Calculated properties

We ran r2SCAN+rVV10 on BaBi₅ (space group Immm) and found that its permittivity at 633 nm (ε1) is -13 and its permittivity at 633 nm (ε2) is 20. When Ag₄Cu₃ (space group I4/mmm) is calculated with r²SCAN, the permittivity at 633 nm (ε1) is -13 and the permittivity at 633 nm (ε2) is 3.0.